Simulation summary

Within r2SCAN+rVV10, Ba6 Se4 Te1 [Cmcm] (temp. 300 K) is found to have a median vg (heat carriers, highest-κ direction) of 1.2 km s⁻¹ and a median heat-carrier lifetime in the most thermally conductive direction of 12 ps.
Within DFT (r2SCAN), Cr1 Cu1 O3 S1 Sr2 [P4/nmm] (temp. 300 K) is found to have a median speed of the phonons responsible for heat conduction along the hardest heat-flow direction of 3.1 km s⁻¹ and a median τph (heat carriers, lowest-κ direction) of 22 ps.